First-principles data

Formula; System; Method; Remark; Result
hydroxylated m-HfO2(-111) surface (OH coverage: 2.3 nm⁻² terminal, 2.3 nm⁻² bridging); band of the symmetric C-H stretch of CH3 bonded to Si (3 modes per cell) at the reacting site after the step O-H* + SiMe3(NMe2) → O-SiMe3* + HNMe2, slab model with a cell area of 1.3 nm²; DFT (PBEsol); "such values missed their lab check in r2SCAN+rVV10; the product may have lower forms"; ω_harm (intensity-weighted mean) 2939 cm⁻¹
cubic In2O3; O_i, charge +1, C1 symmetry, local vibrational mode: the only one, mainly a stretch of O-O; HSE06 at r2SCAN's lattice; its lab check passed, but had no case like this; mode frequency (harmonic) 1282 cm⁻¹
α-cristobalite SiO2(101) with 4.9 single silanols per nm²; band of the O-H stretch of hydrogen-bonded OH bonded to Si (one mode per cell) at the reacting site after the step O-H* + Hf(NEtMe)4 → O-Hf(NEtMe)3* + HNEtMe, 1.6 nm² cell; r2SCAN+rVV10; "such values missed their lab check in r2SCAN+rVV10; the product may have lower forms"; "harmonic normal-mode frequency 2641 cm⁻¹; harmonic band position after H → D exchange 1944 cm⁻¹"
otherwise clean Si(001)-2×1; band of the Ge-Cl stretch of Cl bonded to Ge (one mode per cell) at the reacting site before the step Cl* + H* → HCl(g) (at neighbouring atoms of two dimers in one row (Ge-Cl and Ge-H)), 2.4 nm² cell; r2SCAN+rVV10; -; "harmonic normal-mode frequency 371 cm⁻¹; harmonic band position after H → D exchange 371 cm⁻¹"
α-Al2O3; Cl_O–H_i complex, charge +2, C1 symmetry, local vibrational mode: the 3rd highest of 3, a bend or wag of H across its bond to O; HSE06 at r2SCAN's lattice; -; mode frequency (harmonic) 971 cm⁻¹
β-Si3N4(0001) with no adsorbed species; "band of the C-C stretch of CH3 bonded to C (mixed with the rock of CH3 bonded to C; N-C stretch of CH3 bonded to N; the higher in wavenumber of 2 such; one mode per cell) at the reacting site after the step Hf(NEtMe)4 → Hf(NEtMe)3* + NEtMe*, slab model with a cell area of 1.5 nm²"; rev-vdW-DF2; "such values missed their lab check in r2SCAN+rVV10; the product may have lower forms"; harmonic normal-mode frequency 972 cm⁻¹
sinoite (Si2N2O); P_Si–H_i complex, charge -2, C1 symmetry, local vibrational mode: the 2nd highest of 2, a bend or wag of H across its bond to N; PBEsol at r2SCAN's lattice; may depend on the cell's size and k-points; mode frequency (harmonic) 1347 cm⁻¹
(110)-oriented germanium with hydrogen surface termination outside the reaction site; band of the Ge-H stretch of GeH bonded to three Ge (2 modes per cell) at the reacting site after the step PH3(g) → PH2* + H* (at two bonded surface atoms (bare Ge and bare Ge)), slab model with a cell area of 1.4 nm²; rev-vdW-DF2; the product may have lower forms; ω_harm (intensity-weighted mean) 1955 cm⁻¹
4H-SiC; C_Si–Ge_Si complex, 4H polytype, charge 0, Cs symmetry, local vibrational mode: the 3rd highest of 4, in a phonon gap; PBEsol at r2SCAN's lattice; its lab check passed, but had no case like this; mode frequency (harmonic) 706 cm⁻¹
hydroxylated m-ZrO2(-111) with 4.5 bridging OH/nm²; "band of the bend of OH bonded to Hf and Zr (the 2nd highest in wavenumber of 3 such; one mode per cell) at the reacting site after the step O-H* + HfCl4 → O-HfCl3* + HCl, slab model with a cell area of 1.3 nm²"; rev-vdW-DF2; "such values missed their lab check in r2SCAN+rVV10; the product may have lower forms; less sure, as it couples to atoms that were held"; harmonic normal-mode frequency 582 cm⁻¹
GaN(10-10) surface with each top-layer Ga capped by one NH2 and each top-layer N by one H; band of the N-H stretch of weakly hydrogen-bonded NH bonded to three Ga (6 modes per cell), slab model with a cell area of 1.0 nm²; rev-vdW-DF2; -; ω_harm (intensity-weighted mean) 3219 cm⁻¹
bare Ru(0001); band of the up-and-down vibration of H bonded to three Ru (one mode per cell) at the reacting site after the step NH3 → NH2* + H* (NH3 dissociates at a bond to H), 1.0 nm² cell; rev-vdW-DF2; "such values missed their lab check in r2SCAN+rVV10; the product may have lower forms"; harmonic normal-mode frequency 1107 cm⁻¹